Calculated properties

Task: estimate the RPBE on rescaled rev-vdW-DF2 geometries result for I substituting for one Si atom in the outermost atomic layer of Si-terminated TaSi₂(101̄2) (I relaxes off the site) (remark: the same calculation in rev-vdW-DF2 missed its lab check on pure metals).
Answer: substitution energy (I taken from gaseous HI minus ½ H2, Si returned to solid Si) -0.58 eV and segregation energy (from the like site 4.2 Å deep, negative if this site is favored) -4.91 eV